First-principles data

Calculations on HfSi5N8 (space group I-4, No. 82) with vdW-DF3-opt2 yield a ΔE_f of -1.1 eV per atom.
Calculations on LiCN (space group Pmmn, No. 59) with HSE06 yield a calculated minimum direct band gap of 6.561 eV.
With mBJ, we obtain for BaMg3Ge8O20 (space group Pm) (remark: doubtful) an orientationally averaged effective hole mass (harmonic average) of 3.073 m0.
With rVV10, we obtain for WTiS2Se2 (space group P-3m1, No. 164) (biaxially strained by +1% in the (0001) plane) a calculated E_gap of 0.0 eV.